Computed values

| formula | space group | theory | result |
|---|---|---|---|
| HfI$_{5}$Na | C2/m, no. 12 | r2SCAN | cell volume per atom 40.5 Å³/atom |
| AsNaPt | P4/nmm, no. 129 | r2SCAN | cell volume per atom 21.0 Å³/atom |
| F$_{6}$MnPb | R-3, no. 148 | HSE06 | calculated smallest direct band-gap energy E$_{g}$,dir 4.32 eV; density ρ 4.58 g/cm3 |
| HfSiS | Pnma | r2SCAN | formation energy -0.86 eV atom⁻¹ |